Within r²SCAN, cleavage through a sheet of P on N sites in the (10-10) plane of AlN (space group P63mc) (wurtzite structure, 1.62 P per nm² or 1 per 4 primitive cells of the plane, neutral cell, cut between atomic planes 1.79 Å apart, with Al and N outermost on both sides) is found to have a cohesive stress at a rigid separation of 0.25 Å of 36.0 GPa, a cohesive stress at a rigid separation of 0.45 Å of 42.0 GPa, a cohesive stress at a rigid separation of 0.65 Å of 39.8 GPa, a cohesive stress at a rigid separation of 0.9 Å of 32.6 GPa, a cohesive stress at a rigid separation of 1.4 Å of 17.7 GPa and a cohesive stress at a rigid separation of 2.2 Å of 5.46 GPa.

Within r²SCAN, cleavage on the (0001) plane of TaN (space group P-6m2) (WC-type structure, cut between atomic planes 1.44 Å apart, with Ta outermost on one side and N on the other) (remark: r2SCAN probably overstates the clean faces' magnetism) is found to have a cohesive stress at a rigid separation of 0.15 Å of 49.1 GPa, a cohesive stress at a rigid separation of 0.3 Å of 78.4 GPa, a cohesive stress at a rigid separation of 0.45 Å of 91.8 GPa, a cohesive stress at a rigid separation of 0.56 Å of 94.2 GPa, a cohesive stress at a rigid separation of 0.6 Å of 93.9 GPa and a cohesive stress at a rigid separation of 0.8 Å of 82.8 GPa.

Cleavage through a sheet of Ca on Ru sites in the (0001) plane of Ru (space group P63/mmc) (3.95 Ca per nm² or 1 per 4 primitive cells of the plane, neutral cell, cut between atomic planes 2.13 Å apart) was studied in r²SCAN, where its cohesive stress at a rigid separation of 2.2 Å equals 7.09 GPa.

Decohesion at a (0001) layer of germanium atoms substituting for cobalt in hexagonal Co (space group #194) (1 Ge per 4 primitive in-plane unit cells (planar density 4.78 × 10¹⁴ cm⁻²), electrically neutral cell, fracture plane between layers initially 1.98 Å apart) was studied in GGA-PBEsol, where its cohesive stress at a rigid separation of 0.25 Å equals 25.9 GPa, its cohesive stress at a rigid separation of 0.45 Å equals 31.6 GPa, its cohesive stress at a rigid separation of 0.51 Å equals 31.9 GPa, its cohesive stress at a rigid separation of 0.65 Å equals 30.9 GPa, its cohesive stress at a rigid separation of 0.9 Å equals 25.9 GPa and its cohesive stress at a rigid separation of 1.4 Å equals 15.0 GPa.

Within r²SCAN, (111) cleavage through a layer of interstitial H in cubic Rh (space group #225) (1 H per 4 primitive in-plane unit cells (planar density 4.0 × 10¹⁴ cm⁻²), electrically neutral cell, fracture plane between layers initially 2.19 Å apart) is found to have a cohesive stress at a rigid separation of 0.25 Å of 27.3 GPa, a cohesive stress at a rigid separation of 0.45 Å of 31.7 GPa, a cohesive stress at a rigid separation of 0.65 Å of 29.6 GPa, a cohesive stress at a rigid separation of 0.9 Å of 24.1 GPa, a cohesive stress at a rigid separation of 1.4 Å of 13.1 GPa and a cohesive stress at a rigid separation of 2.2 Å of 4.07 GPa.

Cleavage fracture on (10-10) planes in rhombohedral Al₂O₃ (space group #167) (corundum prototype, both fracture faces ending in O planes originally 1.15 Å apart) was studied in r²SCAN, where its cohesive stress at a rigid separation of 0.15 Å equals 32.4 GPa, its cohesive stress at a rigid separation of 0.3 Å equals 49.2 GPa, its cohesive stress at a rigid separation of 0.45 Å equals 55.6 GPa, its cohesive stress at a rigid separation of 0.52 Å equals 56.2 GPa, its cohesive stress at a rigid separation of 0.6 Å equals 55.5 GPa and its cohesive stress at a rigid separation of 0.8 Å equals 50.0 GPa.

Decohesion at a (111) layer of beryllium atoms substituting for copper in cubic Cu (space group #225) (1 Be per 4 primitive in-plane unit cells (planar density 4.52 × 10¹⁴ cm⁻²), electrically neutral cell, fracture plane between layers initially 2.06 Å apart) was studied in r²SCAN, where its cohesive stress at a rigid separation of 2.2 Å equals 4.18 GPa.

Decohesion at a (111) layer of magnesium atoms substituting for silicon in cubic Si (space group #227) (1 Mg per 4 primitive in-plane unit cells (planar density 1.95 × 10¹⁴ cm⁻²), electrically neutral cell, fracture plane between layers initially 2.36 Å apart) was studied in r²SCAN, where its cohesive stress at a rigid separation of 2.2 Å equals 2.32 GPa.

Within r²SCAN, cleavage on the (111) plane of C (space group Fd-3m) (cut between atomic planes 1.54 Å apart) is found to have a cohesive stress at a rigid separation of 1.4 Å of 22.8 GPa, a cohesive stress at a rigid separation of 1.9 Å of 7.55 GPa, a cohesive stress at a rigid separation of 2.6 Å of 1.93 GPa and a cohesive stress at a rigid separation of 3.6 Å of 0.46 GPa.

Within r²SCAN, cleavage fracture on (011) planes in orthorhombic TiSi₂ (space group #70) (C54 phase, b < a < c, cleaved at the 2.08 Å interlayer spacing, both surfaces terminated by Ti and Si) (remark: r2SCAN probably overstates the clean faces' magnetism) is found to have a cohesive stress at a rigid separation of 0.15 Å of 17.4 GPa, a cohesive stress at a rigid separation of 0.3 Å of 26.9 GPa, a cohesive stress at a rigid separation of 0.45 Å of 31.0 GPa, a cohesive stress at a rigid separation of 0.54 Å of 31.5 GPa, a cohesive stress at a rigid separation of 0.6 Å of 31.3 GPa and a cohesive stress at a rigid separation of 0.8 Å of 28.3 GPa.

Within r²SCAN, cleavage fracture on (110) planes in tetragonal WSi₂ (space group #139) (C11b phase, cleavage at an interlayer spacing of 2.27 Å, mixed W/Si termination on both faces) is found to have a cohesive stress at a rigid separation of 0.15 Å of 21.8 GPa, a cohesive stress at a rigid separation of 0.3 Å of 33.4 GPa, a cohesive stress at a rigid separation of 0.45 Å of 38.2 GPa, a cohesive stress at a rigid separation of 0.54 Å of 38.9 GPa, a cohesive stress at a rigid separation of 0.6 Å of 38.7 GPa and a cohesive stress at a rigid separation of 0.8 Å of 35.3 GPa.